| compound | space group | theory | remark | E_f [eV per atom] |
|---|---|---|---|---|
| Sr2Pt2Cd | Immm | OFR2 | doubtful: it includes the strain energy of another functional's geometry | -0.7 |